We ran RPBE//rev-vdW-DF2 on the reaction HCN* → CH* + N* on Al/Sc-terminated Al3Sc(111) precovered with 12.1 N per nm² (1.16 nm² cell) (remark: not checked against measurements; the surface itself rearranges; the layer rearranges into a higher form than its reference, and a lower one may exist; the layer rearranges into a lower form than its reference; the layer has a lower arrangement that the search missed; may include a further rebuilding of the surface) and found that its ΔE_rxn (species adsorbed separately) is -1.56 eV.
When Ce-doped MgZnO₂ (Pmc2₁) with 3.12% of the Mg sites replaced by Ce (6.6×10²⁰ cm⁻³) (ordered alloy, periodic array of neutral dopants, at the undoped r2SCAN lattice, no spin-orbit coupling) is calculated with LAK on r2SCAN geometries (remark: the same calculation in HSE06 missed its lab check), the E_F − E_VBM is 3.578 eV, the optical band gap widening is 0.728 eV, the electron optical mass is 0.458 m₀ and the unscreened plasma frequency is 1.41 eV.
We ran r2SCAN ΔSCF on r2SCAN+rVV10 geometries on a C atom (in a molecule with no bond to the surface; bonded to 3 C and Ru; one of 2 alike) of intact adsorbed Ru(EtCp)2 on amorphous HfO₂ surface with OH at an areal density of 6.7 nm⁻² (coverage 0.84 per nm²) (remark: not checked against measurements; one small patch, and a learned potential made the glass) and found that its core-level C 1s binding-energy shift (relative to C bonded to 3 C and Ru in gaseous Ru(EtCp)2) is -0.66 eV, its initial-state part of the C 1s shift (relative to C bonded to 3 C and Ru in gaseous Ru(EtCp)2) is 0.23 eV and its final-state (screening) part of the C 1s shift (relative to C bonded to 3 C and Ru in gaseous Ru(EtCp)2) is -0.89 eV.
We ran RPBE//rev-vdW-DF2 on the reaction CH3CH2I* → C2H5* + I* on Rh(111) precovered with 6.0 Cl per nm² (1.01 nm² cell) (remark: not checked against measurements) and found that its ΔE_rxn (species adsorbed separately) is -0.35 eV.
When the gas-phase reaction AlH(CH₃)₂ + (CH₃)₃CNH₂ → AlH((CH₃)₃CNH)(CH₃) + CH₄ is calculated with ωB97X-D3(BJ), the first reactant's reacting Al–C bond length is 1.95 angstrom, the Mayer bond order (MBO) of the reactive Al–C bond in the first reactant is 1.06, the Al Hirshfeld charge (first reactant) is 0.55 e, the reacting H-N bond distance in reactant 2 is 1.02 angstrom and the second-reactant Mayer bond order for the H–N bond that undergoes reaction is 0.99.
We ran ωB97M-V/SMD//B3LYP-D4 on the wet chemical oxidation of the Si-Ge bond in SiGe (cluster model SiH₂(GeH₃)-GeH₃) by aqueous H₂O₂ (2 further explicit waters, etchant at 1 mol/L, an alternative to the lowest path found, one-step oxidation) (remark: this method missed its lab check; ωB97M-V's barriers for Ge and SiGe are far above those from measured etch rates) and found that its ΔG‡ at 25 °C (maximum rise in G from the reactants or any prior minimum) is 139.7 kJ/mol.
When the reaction HfCpNCl* + H* → HfCpN* + HCl* on Hf/N-terminated HfN(100) is calculated with harmonic transition-state theory on r2SCAN+rVV10//rev-vdW-DF2 (remark: the same calculation in rev-vdW-DF2 missed its lab check on barriers; only an estimate, as no saddle converged; a reactant or product has no intact minimum), the log10 of the forward rate constant in s⁻¹ at 200 °C, per site at unit coverages is -30.3, the log10 of the forward rate constant in s⁻¹ at 300 °C, per site at unit coverages is -22.7 and the log10 of the forward rate constant in s⁻¹ at 400 °C, per site at unit coverages is -17.4.
When the Co-N pair (Co on Al's site and interstitial N) in Al (Fm-3m) (108-site supercell, 4.30 Å apart, sharing 1 host neighbour, N beside 4 Al) is calculated with r2SCAN meta-GGA, the μ(Co) is 0.23 Bohr magnetons and the μ(N) is 0.00 Bohr magnetons.
When near-interfacial Ga_i defect in an a-Al₂O₃/a-InGa₃Zn₂O₈ stack (5.2 Å into the amorphous Al2O3 from interface 2, bonded to 4 O at charge +3, bonded to 1 O at charge +1) is calculated with TASK (remark: one site in one model; one charge is only metastable; the same calculation in HSE06 missed its lab check), the (+3/+2) charge transition level above the a-InGa₃Zn₂O₈ VBM is 2.73 eV.
When a substitutional Ca impurity at the Zr site complexed with a substitutional Cl impurity at the O site in monoclinic zirconium dioxide (charge -1, on the O site with 3 Zr at 2.05 to 2.16 Å, atom: Cl with 4 Zr at 2.43 to 3.25 Å, 9 O at 2.62 to 3.03 Å and 1 Ca at 2.66 Å, part of the defect) is calculated with r2SCAN meta-GGA, the ground-state Bader charge of Cl is -0.70 e.
When the band of the Ir-O stretch of O bonded to Ir and Mo (2 modes per cell) at the reacting site after the step MoO2Cl2 → MoO2Cl* + Cl* on clean Ir(111) surface (1.0 nm² cell) is calculated with r2SCAN+rVV10 (remark: such values missed their lab check in r2SCAN+rVV10; the product may have lower forms), the harmonic frequency ω of the band's lowest-frequency mode is 358 cm⁻¹ and the maximum harmonic wavenumber among the band's modes is 391 cm⁻¹.
When Mn on Al's site in GaAl7N8 (Cm) (an ordered alloy, on the 4b site with 4 N neighbours at a mean 1.89 Å) is calculated with DD-RSH-CAM (remark: less sure for a partly filled d or f shell; this method missed its lab check), the (+2/+1) thermodynamic transition level above the valence band edge is 0.51 eV, the (+2/+1) thermodynamic transition level below the conduction band edge is 5.48 eV, the (+1/0) thermodynamic transition level above the valence band edge is 1.15 eV, the (+1/0) thermodynamic transition level below the conduction band edge is 4.83 eV, the (0/-1) thermodynamic transition level above the valence band edge is 2.32 eV and the (0/-1) thermodynamic transition level below the conduction band edge is 3.66 eV.
We ran HSE06 hybrid DFT on a substitutional N impurity at the O site complexed with the Li interstitial in zinc oxide (charge +1, spin 1/2, about Cs symmetry, nucleus: O with 4 Zn at 1.94 to 2.01 Å, 3.24 Å from the atom with the most spin, mean of 2 alike) and found that its Fermi contact hyperfine coupling a_iso of ¹⁷O is -5.37 MHz, its ¹⁷O dipolar hyperfine coupling T (A∥ = a_iso + 2T) is -5.78 MHz, its oxygen-17 quadrupole coupling constant (QCC) is -0.68 MHz, its quadrupole asymmetry parameter is 0.16, its net spin within the atom's Voronoi cell is 0.031 electrons and its l = 0 projected spin population in the atom's PAW sphere is 0.001 electrons.
When one impact of a neutral 50 eV Ar atom on restructured bare β-Si₃N₄(0001) surface (incident along the normal, on a line that passes 1.78 Å from N 0.8 Å below the top and 0.46 Å from Si 1.9 Å below the top, slab at 0 K, at the moment of the greatest force on the projectile) is calculated with r2SCAN meta-GGA (remark: not checked against measurements; one trajectory, not a mean), the PE vs. resting slab + distant projectile is 24.30 eV.
We ran r2SCAN + T-matrix and Boltzmann transport on a substitutional Au impurity at the Al site in aluminum nitride (neutral, 2 unpaired electrons, 1e20 defects/cm³) (remark: this method missed its lab check; leaves out scattering by the defect's spin or reorientation; rough, as its electronic state depends on the k-points) and found that its average defect scattering rate of 2 THz phonons from the force-constant difference alone is 2.6 ns⁻¹, its average defect scattering rate of 3 THz phonons from the force-constant difference alone is 41 ns⁻¹, its average defect scattering rate of 4 THz phonons from the force-constant difference alone is 180 ns⁻¹, its average defect scattering rate of 6 THz phonons from the force-constant difference alone is 160 ns⁻¹, its average defect scattering rate of 8 THz phonons from the force-constant difference alone is 120 ns⁻¹ and its average defect scattering rate of 12 THz phonons from the force-constant difference alone is 120 ns⁻¹.
When a substitutional Mo impurity at the W site complexed with a substitutional P impurity at the Se site in 2H-tungsten diselenide (2H polytype, at the measured lattice, charge -1, atom: Mo with 1 P at 2.44 Å and 5 Se at 2.52 to 2.53 Å, part of the defect) is calculated with r2SCAN ΔSCF (remark: such values missed their lab check, which had only other elements), the ΔE_B(Mo 3d) relative to Mo_W (q = 0) is -0.58 eV, the initial-state contribution to the Mo 3d core-level shift relative to substitutional Mo on the W site in charge state 0 is -0.61 eV and the Mo 3d XPS shift due to final-state effects (referenced to molybdenum substituting for tungsten in the 0 charge state) is 0.03 eV.
When an unsupported (111) film with a thickness of 1.19 nm, made of gold (#225) (5 atomic layers, with 6.8 N atoms/nm² adsorbed in an ordered layer on the top face) is calculated with RPBE on rescaled r2SCAN geometries, the DOS(E_F) normalised by the number of atoms in the conductor is 0.382 states/(eV atom).
When the reaction B-N + HBr → B-Br + H-N of one molecule with one B-N bond in amorphous sp²-bonded BN (mean over 3 typical bonds) is calculated with r2SCAN on r2SCAN+rVV10 geometries (remark: the same calculation in r2SCAN+rVV10 missed its lab check on reaction energies; the glass is a bond-switching model; many such bonds gave no path; at some sites the attacked bond doesn't fully break), the Δ_rE relative to the infinitely separated molecule and glass, negative if exoergic is 1.82 eV.
When the gas-phase insertion Ti(CH3)2Cp2 + SiF2 → Ti(SiF2CH3)(CH3)Cp2 is calculated with PW6B95-D3(BJ)//ωB97X-D3(BJ) (remark: the same calculation in ωB97M-V missed its lab check on activation energies), the 298 K activation enthalpy for the singlet channel measured from the separated-reactant asymptote is -11.9 kJ/mol.
We ran PBEsol ΔSCF on r2SCAN+rVV10 geometries on a C atom (bonded to H, 2 C and Mo, and to Co of the surface) of intact adsorbed Mo(C6H6)2 on clean Co(0001) surface (coverage 1.19 per nm²) (remark: not checked against measurements; partly dissociated, with a bond stretched by over 18%) and found that its core-level C 1s binding-energy shift (relative to C bonded to H, 2 C and Mo in gaseous Mo(C6H6)2, after adding the adsorbate-free surface's work function) is -0.66 eV.
We ran r2SCAN+rVV10 on a loss peak (mostly the symmetric C-H stretch of CH3 bonded to N) in the infrared difference spectrum (after less before, reacting groups only, field normal to the surface, 20 cm-1 line width) of the step O-H* + O-SiMe2(NMe2)* → (O)2SiMe2* + HNMe2 (earlier: SiMe2(NMe2)2 binds at O-H and loses NMe2 as HNMe2) on hydroxylated (0001) surface of α-Al₂O₃ at a bridging OH coverage of 15.3 nm⁻² (1.4 nm² cell) (remark: not checked against measurements; the product may have lower forms) and found that its IR intensity loss per cell (equivalent single line of the same peak height) is 150 km/mol.
We ran RPBE on O diffusion along the Σ7 (111) twist grain boundary in fcc Cu (remark: the same calculation in r2SCAN missed its lab check) and found that its [32̄1̄] diffusion activation energy, migration plus any defect formation is 0.76 eV, its [145̄] diffusion activation energy, migration plus any defect formation is 0.76 eV, its change in diffusion activation energy from bulk to boundary (direction of lowest activation energy) is 0.29 eV and its difference between grain-boundary and bulk activation energies plus segregation energy (lowest-barrier direction) is -0.37 eV.
When an O atom (bonded to 3 In; 2.97 Å from the defect) at an O vacancy (charge 0; the missing O was bonded to 2 In and 1 Ga; nearest metals Ga at 1.6 Å, In at 1.8 Å, In at 2.5 Å, In at 3.3 Å and In at 3.5 Å) in amorphous phase of In-Ga-Zn-O with 4:1:1 cation stoichiometry is calculated with r2SCAN meta-GGA (remark: such values missed their lab check; a learned potential made the glass), the C_Q(¹⁷O) is 4.77 MHz and the η (EFG) is 0.65.
When an O atom (neighbours Ga at 1.81 Å (which has 4 O), Zn at 2.04 Å (5 O), In at 2.11 Å (6 O)) in amorphous In-Ga-Zn oxide (In:Ga:Zn = 1:2:1) (defect-free, quenched sample 7, 1 eV broadening, energy scale calibrated to ZnO's measured peak) is calculated with r2SCAN with a full core hole (remark: such values missed their lab check; a learned potential made the glass), the E_onset (O K-edge, σ = 0.25 Mb) is 531.64 eV, the centroid energy of the O K-edge absorption spectrum between 528 and 548 eV is 538.12 eV, the O K-edge XANES peak energy (peak 1 of 4) is 533.9 eV, the absorption peak position E_peak at the O K edge (peak 2 of 4) is 536.2 eV, the O K-edge photoabsorption peak location (no. 3 of 4) is 538.4 eV and the O K-edge NEXAFS peak position (4th of 4) is 540.7 eV.